crystal, symmetry, case, functional, remark, isotropic ¹¹⁵In hyperfine coupling a [MHz], axial ¹¹⁵In hyperfine coupling b (A∥ = a + 2b) [MHz]
bixbyite indium(III) oxide, No. 206, "complex of the oxygen self-interstitial and a titanium-for-indium substitution, charge 0, spin 1/2, on the In site with 6 O at a mean 2.19 Å, about C1 symmetry, nucleus: In with 6 O at 2.13 to 2.25 Å, 3.03 Å from the atom with the most spin", HSE06, this charge is never the stable one; the isotropic part lacks core polarization, -45.7, -1.45